Calculated properties

MnNi5P in P4/mmm, neutral Ni interstitial, 28-atom cell
functional: PBEsol
density of states within about 0.4 eV of the Fermi energy: 0.654 states/eV per atom
near-E<sub>F</sub> spin polarization: 32.52 %
total spin moment m<sub>s</sub> of the cell: 16.36 Bohr magnetons
largest single-site spin moment (m<sub>max</sub>): 3.418 Bohr magnetons

YZrBi in I4/mmm, (100)-oriented surface, film 6.4 angstroms in thickness
functional: HSE03+SOC
calculated bandgap energy: 0.00 eV

BaAu2Sn in R-3m, (11-20) surface, 11.9 Å film
functional: HSE06
calculated bandgap energy: 0.00 eV

WB, (100) film, about 10 Å thick, with V for the outermost W
functional: PBEsol
net spin moment: 0.08 μ_B/atom

AgCuInGaSe<sub>4</sub> in I-4
functional: PBE0
calculated largest E<sub>g</sub> near the Fermi energy: 1.583 eV
calculated occupied-unoccupied gap: 1.583 eV

Mg<sub>3</sub>SnSSe<sub>3</sub> in Cm
functional: OFR2
median of the energy distribution of optical transitions: 4.381 eV

vanadium(III) oxyfluoride in P4<sub>1</sub>2<sub>1</sub>2, (001)-oriented surface, film 9.1 angstroms in thickness
functional: HSE12
net spin moment: 0.67 μ_B/atom

KO<sub>3</sub>Br in R3m, (11-20)-oriented surface, film 11.9 angstroms in thickness
functional: r2SCAN
electron affinity χ: 2.37 eV

ScInAlN<sub>3</sub> in C2/c
functional: LDA
remark: doubtful: it includes the strain energy of another functional's geometry
E<sub>f</sub>: -1.39 eV per atom

VRhSb in F-43m, (110)-oriented surface, film 8.5 angstroms in thickness
functional: r2SCAN
density of states within about 0.2 eV of the Fermi energy: 0.356 states/eV per atom
near-E<sub>F</sub> spin polarization: 41.70 %
largest single-site spin moment (m<sub>max</sub>): 2.114 Bohr magnetons

YScCu<sub>2</sub>Ga<sub>2</sub> in P-3m1, Ga-site In, 1/12 substitution
functional: r2SCAN+SOC
density of states within about 0.4 eV of the Fermi energy: 0.470 states/eV per atom

Y<sub>2</sub>Pt<sub>3</sub>ZnGa<sub>4</sub> in C222, Pt-site Ni (4-fold site), 1/9 substitution
functional: BLYP
density of states within about 0.4 eV of the Fermi energy: 0.505 states/eV per atom

Nb6VPd in I4/mmm, (100) surface, 4.6 Å film
functional: r2SCAN
remark: doubtful
density of states within about 0.2 eV of the Fermi energy: 1.260 states/eV per atom

PtCu2Ni4 in P-1
functional: LDA
calculated bandgap energy: 0.00 eV

MgSc<sub>2</sub>VO<sub>6</sub> in P1
functional: PBEsol
largest single-site spin moment (m<sub>max</sub>): 0.770 Bohr magnetons

Ca<sub>6</sub>ZnAl in C2/m
functional: HISS
density of states within about 0.4 eV of the Fermi energy: 0.594 states/eV per atom

ordered In<sub>0.4</sub>Al<sub>0.6</sub>As<sub>0.4</sub>Sb<sub>0.6</sub> in Cm, As-site Si (next to 1 Al and 3 In), 1/6 substitution
functional: PBEsol
remark: doubtful
energy of substitution: 1.40 eV

Zr2TiN in Immm, (010) surface, 4.1 Å film
functional: r2SCAN+SOC
γ<sub>surf</sub>: 1.86 J m⁻²

Co<sub>2</sub>CuAl<sub>2</sub> in I4/mmm
functional: r2SCAN
density of states within about 0.4 eV of the Fermi energy: 0.589 states/eV per atom
near-E<sub>F</sub> spin polarization: -52.34 %
largest single-site spin moment (m<sub>max</sub>): 1.544 Bohr magnetons

CeCo12B6 in R-3m, neutral Co vacancy (4-fold site), 38-atom cell, from the pure elements
functional: r2SCAN
remark: doubtful: it includes the strain energy of another functional's geometry
energy of formation: 2.25 eV

Sc6GeTe3S2 in C2
functional: PBEsol
mean atomic volume: 21.2 A^3/atom

CrRh<sub>5</sub> in Cm
functional: PET-OMat-S (machine-learned potential)
mean atomic volume: 13.7 A^3/atom

RhAlIn<sub>2</sub> in Pnma
functional: PBEsol
density of states within about 0.4 eV of the Fermi energy: 0.370 states/eV per atom
enthalpy of mixing ΔH<sub>mix</sub> from the Pnma end members RhIn<sub>3</sub> and RhAl<sub>3</sub>: 94.37 meV per atom

Ba<sub>2</sub>CuO<sub>2</sub>F<sub>2</sub> in I4/mmm, neutral O-site vacancy, 35-atom cell, chemical potentials of the pure elements
functional: r2SCAN
energy of formation: 2.75 eV

RhSn<sub>2</sub> in I4/mcm, Rh-site Ag, 1/8 substitution
functional: PBEsol
remark: doubtful
energy of substitution: 1.43 eV

TaW<sub>4</sub>S<sub>8</sub>Se<sub>2</sub> in P1, Se-site As (site 2 of 2), 1/4 substitution
functional: r2SCAN
remark: doubtful: the average over energy may be far from the value at the Fermi level itself, and can even change the other way
density of states within about 0.4 eV of the Fermi energy: 0.299 states/eV per atom

HfSSe in Cm
functional: HSE06+D3
calculated minimum vertical band gap: 1.564 eV

Mn<sub>2</sub>Ga<sub>2</sub>Sn in P-3m1, (10-10)-oriented surface, film 11.3 angstroms in thickness
functional: SOGGA
calculated bandgap energy: 0.00 eV

ordered PtS<sub>0.2</sub>Se<sub>1.8</sub> in P3m1, neutral Se-site vacancy (site 9 of 9), 60-atom cell, chemical potentials of the pure elements
functional: GAM
remark: doubtful: it includes the strain energy of another functional's geometry
energy of formation: 0.63 eV

PtCu<sub>2</sub>, (001) thin film, thickness of about 11 Å, with substitution of the outermost Cu by Ag
functional: vdW-DF-cx
WF: 5.24 eV

ordered Hf<sub>0.25</sub>Zr<sub>0.5</sub>Ti<sub>0.25</sub>N in P3m1, neutral N-site vacancy (next to 3 Hf and 3 Zr), 32-atom cell, chemical potentials of the pure elements
functional: optB88-vdW
remark: doubtful: it includes the strain energy of another functional's geometry
energy of formation: 4.02 eV

Ca<sub>2</sub>NiCuSn<sub>4</sub> in Amm2, (010)-oriented surface, film 10.9 angstroms in thickness
functional: HSE06
WF: 3.84 eV